Simulation summary

According to r²SCAN, Al4In2P5As (No. 156) (lattice fixed to that of Ga2Al4P5As) has a static dielectric constant of 10.0.
According to TASK, Al4BAs5 (No. 160) (lattice fixed to that of Al4BP5) has a calculated band gap of 1.27 eV.
At the PBEsol+D3(BJ) level, SnAgSb (No. 216) (+0.75% axial strain in the [001] direction) shows a calculated band gap of 0.00 eV.
According to GGA-PBEsol, Ti2CrN (R-3m) has a formation energy of -0.84 eV per atom.
At the r²SCAN level, PtLa2S (No. 166) (lattice fixed to that of La2PtSe) (remark: without LO-TO splitting) shows a highest zone-center phonon frequency of 185 cm⁻¹.
According to HSE, SnCoMn2 (No. 216) (remark: doubtful: the run may have ended in a false, metastable or unconverged electronic or spin state) has a spin polarisation near the Fermi level of -19.98 % and a largest spin moment on one atom of 4.030 μB.
According to r²SCAN, TiCu4Te4 (No. 121) has a formation energy of -0.35 eV per atom.
According to SevenNet-l3i5 (machine-learned potential), PtRh2Ir (No. 119) has a formation energy of -0.04 eV per atom.
At the BEEF-vdW level, La4SrBa2O9 (No. 146) shows a formation energy of -3.18 eV per atom.
According to GGA-PBEsol, PtCa3O4 (No. 139) has a mean electron effective mass of 0.84 electron masses.
According to HISS, V2YLaO8 (No. 82) (-3% (100) biaxial strain, out-of-plane dimension fixed) has a calculated band gap of 5.11 eV.
At the GGA-PBEsol level, CdCu2SiSeTe3 (No. 8) (-1% axial strain in the [100] direction) shows a volume of 25.8 Å³ per atom.